First-principles data

With LDA on r2SCAN+rVV10 geometries, we obtain for a free-standing rutile (P42/mnm) TiO₂(101) slab with 6 cation layers (2×1 cell, with 2 HCl taken up on each face per 50 Å² cell) (remark: not checked against measurements; these methods wrongly put other TiO2 phases below rutile) an excess energy over bulk rutile (space group P42/mnm) and isolated HCl at 0 K of 43.5 meV per cation.